## rubidium hexafluorohafnate (No. 164)
r2SCAN+rVV10 results
mass per unit volume: 5.17 g/cm³
energy relative to competing phases: 6 meV/atom
cohesive energy per atom: 5.26 eV/atom

## potassium metaborate (No. 167)
DFT-r2SCAN results
mass per unit volume: 2.40 g/cm³
energy relative to competing phases: -49 meV/atom
cohesive energy per atom: 5.65 eV/atom
experimental value: density = 2.3 g/cm³ (298 K)

## Li1 Mg1 Sb2 Sc1 (No. 156)
DFT-r2SCAN results
mass per unit volume: 4.32 g/cm³
energy relative to competing phases: 67 meV/atom
cohesive energy per atom: 3.28 eV/atom

## Ca2 Ge1 Pd2 (No. 43)
DFT-r2SCAN results
mass per unit volume: 5.67 g/cm³
cohesive energy per atom: 4.07 eV/atom
N(E<sub>F</sub>): 0.228 per eV per atom